Computed values

compound  symmetry  system  method  remark  result
Sr5Ga5Bi  P-6m2  In substituting for Bi, 1 in 4  GGA-PBEsol  -  electronic DOS in a window of about ±0.4 eV centered on the Fermi energy 0.340 states/eV per atom
TaPt2  Immm  (010) surface, 9.8 Å film  MVS  -  electronic DOS in a window of about ±0.2 eV centered on the Fermi energy 0.699 states/eV per atom
perovskite KTaO3  -  W substitutional on Ta (W_Ta), on 1 of 8 sublattice sites  r²SCAN  doubtful  total magnetization of the cell 0.331 μB; maximum site-projected spin moment 0.048 μB
CaRh2Al2  P4/nmm  -  LDA  doubtful: it includes the strain energy of another functional's geometry  formation energy from the elements -0.78 eV per atom